DFT results

Q: What does hybrid DFT (HSE06) give for spinel La$_{2}$CdSe$_{4}$?
A: The calculated band gap is 1.4 eV.